formula & space group & theory & result & experiment \\
\hline
sodium lead uranium selenide (Na2PbUSe4) & P2/m & r2SCAN+rVV10 shifted to the HSE06 gap & refractive index in the long-wavelength limit 2.52; electronic part of the relative permittivity (εel) 6.37; RI at 589 nm 2.76; long-wavelength Δn 0.237; optical anisotropy Δn (589 nm) 0.402; E_onset (direct absorption, α = 1/μm) 2.30 eV & - \\
aluminum metaphosphate & Cc & r2SCAN shifted to the HSE06 gap & refractive index in the long-wavelength limit 1.57; electronic part of the relative permittivity (εel) 2.48; RI at 589 nm 1.58; long-wavelength Δn 0.017; optical anisotropy Δn (589 nm) 0.017; Abbe's number 91 & AlP3O9 (amorphous): refractive index 1.531 (at 546.06 nm, melt-quenched glass) \\
rubidium cadmium protactinium selenide (Rb2CdPaSe4) & P2/m & r2SCAN+rVV10 shifted to the HSE06 gap & refractive index in the long-wavelength limit 2.24; electronic part of the relative permittivity (εel) 5.00; RI at 589 nm 2.36; long-wavelength Δn 0.134; optical anisotropy Δn (589 nm) 0.187; E_onset (direct absorption, α = 1/μm) 2.31 eV & - \\
scandium gallium vanadium oxide (Sc2GaVO6) & R3 & r2SCAN+U shifted to the HSE06 gap & refractive index in the long-wavelength limit 2.03; electronic part of the relative permittivity (εel) 4.11; RI at 589 nm 2.07; long-wavelength Δn 0.057; optical anisotropy Δn (589 nm) 0.061; Abbe's number 34 & - \\
K2Ge3As3 & Pnnm & r2SCAN+rVV10 shifted to the HSE06 gap & refractive index in the long-wavelength limit 2.96; electronic part of the relative permittivity (εel) 8.75; RI at 589 nm 3.64; long-wavelength Δn 0.343; optical anisotropy Δn (589 nm) 0.586; E_onset (direct absorption, α = 1/μm) 1.89 eV & - \\
C14H24AuKN2O6S2 & P-1 & r2SCAN+rVV10 shifted to the HSE06 gap & refractive index in the long-wavelength limit 1.68; electronic part of the relative permittivity (εel) 2.81; RI at 589 nm 1.70; long-wavelength Δn 0.187; optical anisotropy Δn (589 nm) 0.208; Abbe's number 36 & - \\
RbIn2NpBr6 & R3 & r2SCAN+rVV10 shifted to the HSE06 gap & refractive index in the long-wavelength limit 1.87; electronic part of the relative permittivity (εel) 3.51; RI at 589 nm 1.92; long-wavelength Δn 0.009; optical anisotropy Δn (589 nm) 0.007; Abbe's number 24 & - \\
lithium bismuth protactinium oxide (Li2BiPaO6) & R-3 & r2SCAN shifted to the HSE06 gap & refractive index in the long-wavelength limit 2.09; electronic part of the relative permittivity (εel) 4.36; RI at 589 nm 2.16; long-wavelength Δn 0.049; optical anisotropy Δn (589 nm) 0.053; Abbe's number 19 & - \\
Li4Ce3Se8 & R-3m & r2SCAN+rVV10 shifted to the HSE06 gap & refractive index in the long-wavelength limit 2.61; electronic part of the relative permittivity (εel) 6.79; RI at 589 nm 3.35; long-wavelength Δn 0.253; optical anisotropy Δn (589 nm) 0.633; E_onset (direct absorption, α = 1/μm) 1.88 eV & - \\
SrPu(PO4)2 & C2/m & r2SCAN shifted to the HSE06 gap & refractive index in the long-wavelength limit 1.73; electronic part of the relative permittivity (εel) 3.01; RI at 589 nm 1.76; long-wavelength Δn 0.058; optical anisotropy Δn (589 nm) 0.060; Abbe's number 32 & - \\
lutetium iron titanium oxide (Lu2FeTiO6) & P-1 & r2SCAN+U shifted to the HSE06 gap & refractive index in the long-wavelength limit 2.18; electronic part of the relative permittivity (εel) 4.75; RI at 589 nm 2.27; long-wavelength Δn 0.047; optical anisotropy Δn (589 nm) 0.092; E_onset (direct absorption, α = 1/μm) 2.64 eV & - \\
NdDyH2I4 & P-6m2 & r2SCAN+rVV10 shifted to the HSE06 gap & refractive index in the long-wavelength limit 2.31; electronic part of the relative permittivity (εel) 5.32; RI at 589 nm 2.41; long-wavelength Δn 0.023; optical anisotropy Δn (589 nm) 0.036; Abbe's number 17 & - \\
thulium gold oxide (Tm3AuO6) & P-1 & r2SCAN shifted to the HSE06 gap & refractive index in the long-wavelength limit 2.10; electronic part of the relative permittivity (εel) 4.39; RI at 589 nm 2.15; long-wavelength Δn 0.283; optical anisotropy Δn (589 nm) 0.333; Abbe's number 25 & - \\
CNS2F5 & P-1 & r2SCAN+rVV10 shifted to the HSE06 gap & refractive index in the long-wavelength limit 1.68; electronic part of the relative permittivity (εel) 2.81; RI at 589 nm 1.72; long-wavelength Δn 0.531; optical anisotropy Δn (589 nm) 0.606; E_onset (direct absorption, α = 1/μm) 4.52 eV & - \\
cesium europium chloride (Cs2EuCl4) & I4/mmm & r2SCAN+rVV10 shifted to the HSE06 gap & refractive index in the long-wavelength limit 1.61; electronic part of the relative permittivity (εel) 2.58; RI at 589 nm 1.64; long-wavelength Δn 0.013; optical anisotropy Δn (589 nm) 0.025; Abbe's number 20 & - \\
tantalum iron ruthenium arsenide (Ta2FeRuAs2) & Pm & r2SCAN shifted to the HSE06 gap & refractive index in the long-wavelength limit 4.13; electronic part of the relative permittivity (εel) 17.1; RI at 589 nm 4.96; long-wavelength Δn 0.024; optical anisotropy Δn (589 nm) 0.023; E_onset (direct absorption, α = 1/μm) 2.24 eV & - \\